Rh3PtGa2 [P2/m], neutral gallium antisite on the platinum site, supercell size: 24 atoms
functional: r²SCAN
density of states within about 0.4 eV of the Fermi level: 0.607 states/eV per atom

Pb4SnSe2Te3 [Fmm2], Bi substituting for Pb (site 3 of 4), 1 in 12
functional: PBEsol
remark: doubtful
substitution energy: 0.9 eV

MgLaNiAl(110) surface [Cmc21], 4.0 Å thick film
functional: r²SCAN
density of states within about 0.2 eV of the Fermi level: 0.831 states/eV per atom

Rh4Ni5(100) surface [I4/mmm], 11.6 Å thick film
functional: HSE06
largest spin moment on one atom: 1.266 μB

SrPbSe2 [R-3m], neutral oxygen interstitial, supercell size: 28 atoms
functional: HSE06
computed widest gap near the Fermi level: 2.064 eV
computed gap between filled and empty levels: 2.064 eV

Sc5S7 [C2/m], neutral vacancy on the scandium sublattice (site 1 of 3), 36-site supercell, μ_Sc at the Sc-rich limit
functional: r²SCAN
formation energy: 4.1 eV

K2Ca2PAs [P4mm], neutral vacancy on the calcium sublattice, supercell size: 24 atoms
functional: r²SCAN
net spin moment of the cell: 2 μB
largest spin moment on one atom: 0.355 μB

CsAcS2(11-20) surface [R-3m], 8.9 Å thick film
functional: r²SCAN
ionization energy: 4.2 eV

Ru2RhCoAl4 [R3m]
functional: AM05
density of states within about 0.4 eV of the Fermi level: 0.590 states/eV per atom

NbMoGe4 [C2/m], Cr substituting for Mo, 1 in 6
functional: r²SCAN
lattice constant a: 8.985 Å
lattice constant b: 3.338 Å
lattice constant c: 6.700 Å
mean distance from the doped site to its 10 nearest neighbours: 2.698 Å
change in volume per atom: -0.617 %

Ti4W(001) surface [P21/m], 13.8 Å thick film
functional: HSE06
density of states within about 0.2 eV of the Fermi level: 0.716 states/eV per atom

Sc2C [P-3m1], vanadium substitutional on scandium, 1/18 substitution
functional: r²SCAN
lattice constant a: 3.297 Å
lattice constant c: 5.603 Å
mean distance from the doped site to its 3 nearest neighbours: 1.970 Å
change in volume per atom: -2.565 %

D0c Pt3Al, lithium substitutional on aluminum, 25% Li substitution
functional: HSE06
density of states within about 0.4 eV of the Fermi level: 0.522 states/eV per atom

BaCaAs2 [P-6m2], (11-20) surface, 9.4 Å film
functional: r²SCAN
mean distance to the nearest neighbour: 2.802 Å
distance between the film's outermost nuclei: 7.321 Å

CaIn2Ge2 [P-3m1]
functional: r²SCAN
lattice constant a: 4.443 Å
lattice constant c: 7.332 Å

PdAuAg6 [P-6m2], neutral gold antisite on the silver site (site 1 of 2), 24-atom cell, μ_i = μ_i(pure element)
functional: AM05
remark: doubtful: it includes the strain energy of another functional's geometry
formation energy: -0.1 eV